Computed values

We ran ωB97X-D3(BJ) on the reactant complex of the gas-phase oxidative addition Rh(acac) + Cl2 → Rh(acac)Cl2 (triplet; acac: acetylacetonate) and found that its scissile Cl–Cl bond distance is 2.04 Å, its Mayer bond index of the scissile Cl–Cl bond is 0.95, its Rh–Cl distance for the shorter bond formed in the reaction is 2.29 Å, its Mayer BO of the shorter Rh-Cl bond created by the reaction is 0.62, its Rh–Cl bond length (longer bond formed by the reaction) is 3.59 Å and its rhodium–chlorine Mayer bond order for the longer bond formed during the reaction is 0.13.